First-principles data

* Cm2SBr4 [C2/c]: r2SCAN+rVV10 calculated fundamental gap including spin–orbit effects 2.59 eV
* Zr3PdPtAuZn3 [P-6]: r2SCAN calculated fundamental gap including spin–orbit effects 0.00 eV
* HfW3Fe8 [P3m1]: r2SCAN calculated fundamental gap including spin–orbit effects 0.00 eV
* Mg2NiIrO6 [P21/c]: r2SCAN+U calculated fundamental gap including spin–orbit effects 0.00 eV